Ru2HfSi [Fm-3m], (111) surface, ending in half a plane of Ru over Hf and, on the other side, ending in half a plane of Ru over Si
functional: r²SCAN
average surface energy of the two slab faces: 2.90 J m⁻²
average of the principal surface stresses (mean of both faces, tension positive): 2.8 N/m

silver tellurite (Ag2TeO3) [P21/c, monoclinic], antimony incorporated on the tellurium sublattice (Sb_{Te})
functional: HSE06
remark: further charges may be stable
acceptor ionization energy (0/-): 0.70 eV
charge-state transition level (0/-) under the CBM: 2.42 eV

aluminum arsenide (AlAs), (100) facet, terminated by a half layer of Al over As
functional: r²SCAN
surface energy: 1.21 J m⁻²

VSb2O5 [Pnma], (010) surface, ending in O over Sb, from the bulk band edges
functional: r²SCAN+U
EA: 3.30 eV

Zn3P2S8 [P-4n2], As on S's site, site 8i at 0.02 0.75 0.86
functional: HSE06
charge-state transition level (+/0) referenced to the VBM: 0.82 eV
donor ionization energy (+/0): 2.64 eV
acceptor ionization energy (0/-): 1.45 eV
charge-state transition level (0/-) under the CBM: 2.01 eV

MnCo4Ga5(101) surface [P4/mmm, tetragonal], terminated by CoGa over CoGa and MnGa
functional: r²SCAN
scalar surface stress ½ Tr f (positive if tensile): 1.8 N/m

Au3SbS3 [R3c, rhombohedral], gold vacancy defect (Vac_{Au})
functional: r²SCAN with HSE06 band edges
unpaired electron count at charge 0: 1
unpaired electron count at charge -1: 0.00

CeTeCl [Pnma], (101) surface, ending in Cl over Ce
functional: r²SCAN+rVV10
surface energy: 0.67 J m⁻²

cubic dysprosium oxide, interstitial cobalt atom (Co_{i})
functional: HSE06
ZPL position for hole capture by a center of charge +1: 3.06 eV
structural relaxation energy after a defect of charge +1 captures a hole: 1.50 eV
photoluminescence peak energy for radiative recombination of a valence-band hole with the defect in charge state +1: 1.56 eV
emission linewidth at 300 K for hole capture by the +1 charge state: 0.73 eV

RuP3O9 [P-1, triclinic], neutral phosphorus vacancy defect (Vac_{P}), site 2i at 0.24 0.31 0.23, P-rich
functional: r²SCAN
formation energy without structural relaxation: 12.33 eV

TiBO3 [C2/c], (10-1) surface, ending in O over TiBO, from the bulk band edges
functional: HSE06
EA: 2.99 eV

AuSnAs [C2], (100) surface, ending in As over Sn
functional: r²SCAN+rVV10
work function: 4.95 eV

Rh3PtGe4 [Pm], (011) surface, ending in 2 Ge over 2 Rh and, on the other side, ending in 2 Ge over RhPt
functional: r²SCAN
average surface energy of the two slab faces: 1.35 J m⁻²
average of the principal surface stresses (mean of both faces, tension positive): -0.5 N/m

Lu3AlO6 [Cmc21], interstitial Lu, in the growth that favours it most
functional: r²SCAN with HSE06 band edges
charge-state +3 formation energy (E_F at the VB maximum): -4.85 eV
charge-state +2 formation energy (E_F at the VB maximum): -0.76 eV
charge-state +1 formation energy (E_F at the VB maximum): 3.13 eV
charge-state 0 formation energy (E_F at the VB maximum): 8.45 eV
charge-state -1 formation energy (E_F at the VB maximum): 14.26 eV
charge-state -2 formation energy (E_F at the VB maximum): 19.45 eV

rhombohedral Sb [R-3m], dilute Ge solute
functional: r²SCAN+rVV10
remark: it replaces Sb
dissolution energy from the elemental solute: 0.26 eV
dissolution enthalpy under solute-saturated conditions: 0.26 eV
volume change ΔV: -11.6 Å³ per solute atom

CaCuSF [P4/nmm], interstitial H
functional: r²SCAN with HSE06 band edges
charge-state transition level (+/0) referenced to the VBM: 1.21 eV
donor ionization energy (+/0): 1.69 eV
acceptor ionization energy (0/-): 1.57 eV
charge-state transition level (0/-) under the CBM: 1.32 eV